Computed values

ωB97M-V/SMD//B3LYP-D4 predicts that the aqueous oxidation of the Cd-Se bond of Cd(OH)(H2O)2-SeH (a cluster model of CdSe) by Br2 (3 further explicit waters, etchant at 1 mol/L, multistep oxidation) (remark: this method missed its lab check; the vibrations don't confirm a saddle; includes the metal's uptake of water; the metal may hold too few waters) has a Gibbs free energy of the fifth transition state (Cd–Se bond cleavage) relative to the separated reactants at 25 °C of -100.7 kJ mol⁻¹. r2SCAN-D4/SMD//B3LYP-D4 predicts that the NH₃-assisted Si(NH₂)₂F-N(SiH₃)₂ + H2O reaction (aqueous Si–N cleavage, silicon nitride cluster model) (3 extra explicit H2O, [etchant] = 1 M, associative pathway) (remark: this method missed its lab check) has a Gibbs energy of the fifth transition state relative to the separated reactants (Si-O forms, 25 °C) of 31.5 kJ/mol, a ΔG(INT5, adduct) at 25 °C relative to separated reactants of -40.7 kJ mol⁻¹, a Gibbs free energy of intermediate 6 (adduct) relative to the separated reactants at 25 °C of 19.6 kJ mol⁻¹, a relative free energy of the H-transfer TS7 with respect to the isolated reactants at 25 °C of 24.4 kJ mol⁻¹, a ΔG(INT7) vs. separated reactants (adduct, 25 °C) of 22.1 kJ mol⁻¹ and a Gibbs energy of the eighth transition state relative to the separated reactants (Si-N breaks, 25 °C) of 23.9 kJ/mol.